First-principles data

three-pulse thermal ALD process for NbSi2 with Nb(CH3)3Cl2 first, SiHCl3 second and H2 third on Si-terminated NbSi2(10-12), doses: 10 Pa for 2 s then 100 Pa for 10 s then 100 Pa for 10 s, with 5 s purges / a mean-field microkinetic model on r²SCAN+rVV10//rev-vdW-DF2 (worse than guessing on published processes) (remark: this model missed its lab check; the model has no sink for the precursor's carbon, so any that stays limits growth; some by-products' volatility is assumed; saturation is unsure, as dense layers rebuild the surface; no growth of NbSi2, with solid C favoured; that may be false, as this functional puts deposition too far uphill) / net Nb growth per cycle (300 °C): 0.094 atoms/nm² / net Si growth per cycle (300 °C): 0.18 atoms/nm²
amorphous HfO2 bearing 6.7 OH groups per square nanometer, surface O atom (bonded to 2 Hf; accepting an H bond from N; 1.4 Å below the adsorbate-free surface's top heavy atom) beside reacted Sn(NMe2)4 (turned into C8H25N4Sn (with H from the slab, on Hf and O)), adsorbed at an areal density of 0.84/nm² / r²SCAN ΔSCF on r²SCAN+rVV10 geometries (remark: its lab check passed, but had no case like this; one small patch, and a learned potential made the glass; other products may be lower) / core-level O 1s binding energy (from the vacuum level of the adsorbate-free surface, calibrated to one measured line): 534.20 eV / core-level O 1s binding-energy shift (relative to the substrate's own line): -0.15 eV / initial-state part of the O 1s shift (relative to the substrate's own line): -0.19 eV / final-state (screening) part of the O 1s shift (relative to the substrate's own line): 0.04 eV
amorphous In-Ga-Zn oxide (In:Ga:Zn = 3:2:1), O atom (bonded to 1 In and 2 Ga at 1.83 to 2.08 Å), defect-free, quenched sample 2 / HSE06 on r²SCAN geometries (remark: such values missed their lab check; a learned potential made the glass) / quadrupole coupling C_Q of ¹⁷O: 5.16 MHz
Si(100)-(2×1), with one OH and one H on each dimer, and every OH on the same side of the row, C atom (in C3H6O2; bonded to 3 H and C) of reacted EtCOOH (inserted into a surface Si-Si bond), coverage 0.85 per nm² / PBEsol ΔSCF on r²SCAN+rVV10 geometries (remark: not checked against measurements; other products may be lower) / core-level C 1s binding-energy shift (relative to C bonded to 3 H and C in gaseous EtCOOH): -1.66 eV
HCl on CH3-passivated amorphous SiO2 with 4.1 Si-bound CH3 groups per square nanometre, adsorbed as the whole molecule, 0.69 per square nanometre / r²SCAN+rVV10 (remark: one small patch, and a learned potential made the glass) / net Bader charge on the adsorbate: -0.02 e / vacuum level shift on adsorption: 0.11 eV
amorphous Al2O3 surface bearing 7.2 OH groups per nm², reaction C4H7O2* + H* → nPrCOOH at a full inhibitor layer of butanoic acid (bound by nPrCOOH + OH* → C4H7O2* + H2O; 4.5 per nm²), 1.11 nm² periodic slab model / transition-state theory on optB88-vdW//r²SCAN+rVV10 (remark: r2SCAN+rVV10 missed its lab check on layers' densities and losses; one patch of a glass that a learned potential made; the slab has a lower form) / Arrhenius activation energy of the forward reaction (250 °C): 1.21 eV / log10 of the rate constant of the forward reaction in s⁻¹ (250 °C): 1.6 / log10 of the reverse rate constant in s⁻¹ (250 °C): 10.6
amorphous Ta2O5 with 4.7 OH per nm², reaction Ru(acac)2(CO)2 → Ru(acac)(CO)2* + acac* (Ru(acac)2(CO)2 = bis(acetylacetonato)dicarbonylruthenium), 1.27 nm² cell, gas at 10 Pa / transition-state theory on HSE06-D3(BJ)//r²SCAN+rVV10 (remark: r2SCAN+rVV10 missed its lab check on sticking probabilities; crowded by its periodic images; from a constrained structure, not a true saddle; one patch of a glass that a learned potential made; the product can fall back, so it assumes a further step that takes 1 s; the slab has a lower form; with estimated vibrations) / log10 of the net rate per site in s⁻¹, ignoring competing reactions (150 °C): -15.3 / log10 of the net rate per site in s⁻¹, ignoring competing reactions (250 °C): -12.5 / log10 of the net rate per site in s⁻¹, ignoring competing reactions (350 °C): -12.9 / log10 of the net rate per site in s⁻¹, ignoring competing reactions (450 °C): -13.4
decomposition of surface-bound NH2N to surface-bound NH2 and nitrogen adatom on Ru(10-15) / optB88-vdW//rev-vdW-DF2 (remark: the same calculation in rev-vdW-DF2 missed its lab check) / activation barrier from the adsorbed reactant: 0.22 eV